Computed values

A Co atom (bonded to 4 C and Co, and to 2 Ru of the surface; one of 2 alike) of intact adsorbed dicobalt hexacarbonyl tert-butylacetylene on bare Ru(0001) surface (coverage 0.63 per nm²) was studied in PBEsol ΔSCF on r2SCAN+rVV10 geometries (remark: its lab check passed, but had no case like this; partly dissociated, with a bond stretched by over 18%; its calibration, in a metal, may not carry over; less sure for a transition metal in a compound), where its Co 2p3/2 BE (vs. E_F, one-point calibration to experiment) equals 779.25 eV.

A surface Co atom (bonded to 9 Co, and to Cl of the adsorbate; level with the adsorbate-free surface's top heavy atom; one of 11 alike) beside reacted SnCl4 (split into Sn (on Co) and 4 × Cl (on Co)) on bare Co(0001) surface (coverage 1.19 per nm²) was studied in PBEsol ΔSCF on r2SCAN+rVV10 geometries (remark: its lab check passed, but had no case like this; its calibration, in a metal, may not carry over; other products may be lower; about the mean of a spin-split line), where its Co 2p3/2 BE (vs. E_F, one-point calibration to experiment) equals 778.13 eV.